Simulation summary

amorphous Al2O3 with 7.2 OH per nm², reaction MoCl5 → MoCl4* + Cl* at a full inhibitor layer of hexanethiol (bound by HexSH + OH* → C6H13S* + H2O; 4.5 per nm²), 1.11 nm² cell, gas at 10 Pa / transition-state theory on HSE06-D3(BJ)//r2SCAN+rVV10 (remark: not checked against measurements; a higher saddle may lie on the way; a surface atom is drawn up, over an unknown barrier; an unconfirmed saddle; its electronic state is in doubt; one patch of a glass that a learned potential made; the product can fall back, so it assumes a further step that takes 1 s; the slab has a lower form; with estimated vibrations) / log10 of the net rate per site in s⁻¹ at 250 °C, ignoring competing reactions: -20.0 / log10 of the net rate per site in s⁻¹ at 400 °C, ignoring competing reactions: -18.7 / log10 of the net rate per site in s⁻¹ at 550 °C, ignoring competing reactions: -17.8
amorphous SiO2 with 4.1 OH per nm², reaction CH3O3S* + H* → MeSO3H at a full inhibitor layer of methanesulfonic acid (bound by MeSO3H + OH* → CH3SO3* + H2O; 3.4 per nm²), 1.45 nm² cell / transition-state theory on rev-vdW-DF2//r2SCAN+rVV10 (remark: r2SCAN+rVV10 missed its lab check on layers' densities and losses; one patch of a glass that a learned potential made; the adsorbed product is no minimum; the loss may only thin the layer; the products lie above the transition state; the slab has a lower form) / log10 of the net rate per site in s⁻¹ at 150 °C, ignoring competing reactions: -2.6 / log10 of the net rate per site in s⁻¹ at 250 °C, ignoring competing reactions: 1.4 / log10 of the net rate per site in s⁻¹ at 350 °C, ignoring competing reactions: 4.0 / log10 of the net rate per site in s⁻¹ at 450 °C, ignoring competing reactions: 5.7
bare W(110) slab, reaction [C4H7O]* + MoO2Cl2 → Cl* + [C4H7O]MoO2Cl* at a full inhibitor layer of butanal (bound by butanal → C4H7O* + ½ H2; 4.0 per nm²), 1.48 nm² cell, gas at 10 Pa / transition-state theory on optB88-vdW//r2SCAN+rVV10 (remark: not checked against measurements; a higher saddle may lie on the way; the product can fall back, so it assumes a further step that takes 1 s; with estimated vibrations) / log10 of the net rate per site in s⁻¹ at 250 °C, ignoring competing reactions: -4.7 / log10 of the net rate per site in s⁻¹ at 400 °C, ignoring competing reactions: -6.8 / log10 of the net rate per site in s⁻¹ at 550 °C, ignoring competing reactions: -8.1
bare Ru(0001) slab, reaction [C5H6O2]H* + Hf(MeCp)2Me(OMe) → [C5H6O2]Hf(MeCp)2(OMe)* + CH4 (Hf(MeCp)2Me(OMe) = methoxo(methyl)bis(methylcyclopentadienyl)hafnium) at a full inhibitor layer of acetylacetone (enol) (bound by Hacac → C5H7O2* + ½ H2; 2.5 per nm²), 1.57 nm² cell, gas at 10 Pa / transition-state theory on rev-vdW-DF2//r2SCAN+rVV10 (remark: not checked against measurements; with estimated vibrations) / log10 of the net rate per site in s⁻¹ at 150 °C, ignoring competing reactions: -8.4 / log10 of the net rate per site in s⁻¹ at 250 °C, ignoring competing reactions: -7.6 / log10 of the net rate per site in s⁻¹ at 350 °C, ignoring competing reactions: -7.1
amorphous Si3N4 surface with 4.3 NH2 nm⁻² and 4.3 NH nm⁻², reaction Mo(CO)6 → MoC6O6(NH2)* (in which the surface's Si-N bond parts, with what it took from the surface in brackets) at a full inhibitor layer of butanoic acid (bound by nPrCOOH + NH2* → C4H7O2* + NH3; 4.3 per nm²), less one molecule per cell,, 1.16 nm² cell, gas at 10 Pa / transition-state theory on rev-vdW-DF2//r2SCAN+rVV10 (remark: not checked against measurements; its edge-sharing tetrahedra may be unusually reactive; one patch of a glass that a learned potential made; the slab has a lower form; with estimated vibrations) / log10 of the net rate per site in s⁻¹ at 150 °C, ignoring competing reactions: -16.8 / log10 of the net rate per site in s⁻¹ at 250 °C, ignoring competing reactions: -13.7 / log10 of the net rate per site in s⁻¹ at 350 °C, ignoring competing reactions: -12.6
a-HfO2 with an OH site density of 6.7 sites/nm², reaction Hf(NMe2)4 → HfC8H24N4(H)* (in which the surface's O-H bond parts, with what it took from the surface in brackets; Hf(NMe2)4 = tetrakis(dimethylamido)hafnium) at a full inhibitor layer of pyrrole (bound by pyrrole + OH* → C4H4N* + H2O; 3.3 per nm²), 1.19 nm² cell, gas at 10 Pa / transition-state theory on rev-vdW-DF2//r2SCAN+rVV10 (remark: not checked against measurements; from a constrained structure, not a true saddle; one patch of a glass that a learned potential made; the product can fall back, so it assumes a further step that takes 1 s; the top may be a constrained point on the way into the layer; with estimated vibrations) / log10 of the net rate per site in s⁻¹ at 150 °C, ignoring competing reactions: -5.0 / log10 of the net rate per site in s⁻¹ at 250 °C, ignoring competing reactions: -7.9 / log10 of the net rate per site in s⁻¹ at 350 °C, ignoring competing reactions: -10.0
bare Mo(110) slab, reaction MoO2Cl2 → MoO2Cl* + Cl* at a full inhibitor layer of pivalic acid (bound by tBuCOOH → C5H9O* + O* + ½ H2; 2.6 per nm²), 1.54 nm² cell, gas at 10 Pa / transition-state theory on optB88-vdW//r2SCAN+rVV10 (remark: not checked against measurements; from a constrained structure, not a true saddle; the product can fall back, so it assumes a further step that takes 1 s; the top may be a constrained point on the way into the layer; with estimated vibrations) / log10 of the net rate per site in s⁻¹ at 250 °C, ignoring competing reactions: -3.8 / log10 of the net rate per site in s⁻¹ at 400 °C, ignoring competing reactions: -6.2 / log10 of the net rate per site in s⁻¹ at 550 °C, ignoring competing reactions: -7.6
O-terminated TiN(111) with 1 ML O on the sites of the next N layer and H on 1/3 of the O atoms, reaction Ru(tmm)(CO)3 → Ru(tmm)(CO)2* + CO (Ru(tmm)(CO)3 = tricarbonyl(trimethylenemethane)ruthenium) at a full inhibitor layer of trimethoxy(propyl)silane (bound by Si(nPr)(OMe)3 + H* → SiC5H13O2* + CH4O; 1.8 per nm²), less one molecule per cell,, 1.62 nm² cell, gas at 10 Pa / transition-state theory on r2SCAN+rVV10 (remark: not checked against measurements; a spectator ligand has slipped on or left its metal; from a constrained structure, not a true saddle; other bonds change too; the top may be a constrained point on the way into the layer; with estimated vibrations) / log10 of the net rate per site in s⁻¹ at 150 °C, ignoring competing reactions: -17.0 / log10 of the net rate per site in s⁻¹ at 250 °C, ignoring competing reactions: -13.8 / log10 of the net rate per site in s⁻¹ at 350 °C, ignoring competing reactions: -11.6
amorphous Si2N2O with 1.7 NH2, 3.4 OH and 3.4 NH per nm², reaction O-H* + SiH3Cl → O-SiH3* + HCl, 1.18 nm² cell, gas at 10 Pa / transition-state theory on r2SCAN+rVV10 (remark: this method missed its lab check on sticking probabilities; its edge-sharing tetrahedra may be unusually reactive; one patch of a glass that a learned potential made; the slab has a lower form; with estimated vibrations) / log10 of the net rate per site in s⁻¹ at 150 °C, ignoring competing reactions: -3.2 / log10 of the net rate per site in s⁻¹ at 250 °C, ignoring competing reactions: -2.5 / log10 of the net rate per site in s⁻¹ at 350 °C, ignoring competing reactions: -2.1 / log10 of the net rate per site in s⁻¹ at 450 °C, ignoring competing reactions: -1.7
bare Cu(111), reaction Ru(tmm)(CO)3 → Ru(tmm)(CO)2* + CO* (Ru(tmm)(CO)3 = tricarbonyl(trimethylenemethane)ruthenium) at a full inhibitor layer of butylamine (bound by BuNH2 → C4H10N* + ½ H2; 6.1 per nm²), 1.48 nm² cell, gas at 10 Pa / transition-state theory on optB88-vdW//r2SCAN+rVV10 (remark: not checked against measurements; a surface atom is drawn up, over an unknown barrier; from a constrained structure, not a true saddle; the final products' energy is unknown; with estimated vibrations) / log10 of the net rate per site in s⁻¹ at 150 °C, ignoring competing reactions: -50.8 / log10 of the net rate per site in s⁻¹ at 250 °C, ignoring competing reactions: -41.2 / log10 of the net rate per site in s⁻¹ at 350 °C, ignoring competing reactions: -34.7
OH-covered Cu2O(100) (5.6 bridging OH per nm²), a model for native Cu oxide, reaction O-[C6H11]* + HfCl4 → O-HfCl3* + [C6H11]Cl at a full inhibitor layer of 3-hexyne (bound by hexyne + H* → C6H11*; 2.8 per nm²), less one molecule per cell,, 1.43 nm² cell, gas at 10 Pa / transition-state theory on optB88-vdW//r2SCAN+rVV10 (remark: not checked against measurements; a higher saddle may lie on the way; a surface atom is drawn up, over an unknown barrier; an unconfirmed saddle; other bonds change too; with estimated vibrations) / log10 of the net rate per site in s⁻¹ at 150 °C, ignoring competing reactions: -26.7 / log10 of the net rate per site in s⁻¹ at 250 °C, ignoring competing reactions: -20.4 / log10 of the net rate per site in s⁻¹ at 350 °C, ignoring competing reactions: -17.1
a-InGaZnO4 with an OH site density of 6.9 sites/nm², reaction Ru(tmm)(CO)3 → Ru(tmm)(CO)2* + CO (Ru(tmm)(CO)3 = tricarbonyl(trimethylenemethane)ruthenium), 1.16 nm² cell, gas at 10 Pa / transition-state theory on optB88-vdW//r2SCAN+rVV10 (remark: r2SCAN+rVV10 missed its lab check on sticking probabilities; one patch of a glass that a learned potential made; the slab has a lower form; with estimated vibrations) / log10 of the net rate per site in s⁻¹ at 150 °C, ignoring competing reactions: -8.0 / log10 of the net rate per site in s⁻¹ at 250 °C, ignoring competing reactions: -6.6 / log10 of the net rate per site in s⁻¹ at 350 °C, ignoring competing reactions: -5.6 / log10 of the net rate per site in s⁻¹ at 450 °C, ignoring competing reactions: -4.9
OH-terminated disordered RuO2 layer on Ru(0001) at 3.8 OH/nm², modelling native ruthenium oxide, reaction O-H* + HfCl4 → O-HfCl3* + HCl at a full inhibitor layer of acetylacetone (enol) (bound by Hacac + OH* → C5H7O2* + H2O; 2.5 per nm²), 1.57 nm² cell, gas at 10 Pa / transition-state theory on rev-vdW-DF2//r2SCAN+rVV10 (remark: not checked against measurements; from a constrained structure, not a true saddle; its electronic state is in doubt; one patch of a glass that a learned potential made; the true top may be higher; with estimated vibrations) / log10 of the net rate per site in s⁻¹ at 150 °C, ignoring competing reactions: 4.1 / log10 of the net rate per site in s⁻¹ at 250 °C, ignoring competing reactions: 4.1 / log10 of the net rate per site in s⁻¹ at 350 °C, ignoring competing reactions: 3.9
hydroxylated m-ZrO2(-111) surface (4.5 bridging OH/nm²), reaction O-H* + HfCp(NMe2)3 → O-Hf(C5H5)(NMe2)2* + HNMe2 (HfCp(NMe2)3 = (cyclopentadienyl)tris(dimethylamido)hafnium), 1.33 nm² cell, gas at 10 Pa / transition-state theory on optB88-vdW//r2SCAN+rVV10 (remark: r2SCAN+rVV10 missed its lab check on sticking probabilities; a lower, reacted state exists; includes a rearrangement of the surface) / log10 of the net rate per site in s⁻¹ at 150 °C, ignoring competing reactions: 4.1 / log10 of the net rate per site in s⁻¹ at 250 °C, ignoring competing reactions: 4.0 / log10 of the net rate per site in s⁻¹ at 350 °C, ignoring competing reactions: 3.3 / log10 of the net rate per site in s⁻¹ at 450 °C, ignoring competing reactions: 2.2
bare Co(0001), reaction aniline → NHPh* + H* (by N-H scission), 0.84 nm² cell, gas at 10 Pa / transition-state theory on rev-vdW-DF2//r2SCAN+rVV10 (remark: this method missed its lab check on sticking probabilities; assumes that the H is carried off) / log10 of the net rate per site in s⁻¹ at 150 °C, ignoring competing reactions: 4.4 / log10 of the net rate per site in s⁻¹ at 250 °C, ignoring competing reactions: 4.4 / log10 of the net rate per site in s⁻¹ at 350 °C, ignoring competing reactions: 4.3 / log10 of the net rate per site in s⁻¹ at 450 °C, ignoring competing reactions: 4.3
a-TiO2 with an OH site density of 4.1 sites/nm², reaction C2H5O* → C2H4 + O* + H* at a full inhibitor layer of ethanol (bound by EtOH + OH* → C2H5O* + H2O; 4.1 per nm²), 1.46 nm² cell / transition-state theory on optB88-vdW//r2SCAN+rVV10 (remark: r2SCAN+rVV10 missed its lab check on layers' densities and losses; one patch of a glass that a learned potential made; the loss may only thin the layer) / log10 of the net rate per site in s⁻¹ at 150 °C, ignoring competing reactions: -5.8 / log10 of the net rate per site in s⁻¹ at 250 °C, ignoring competing reactions: -2.3 / log10 of the net rate per site in s⁻¹ at 350 °C, ignoring competing reactions: 0.0 / log10 of the net rate per site in s⁻¹ at 450 °C, ignoring competing reactions: 1.7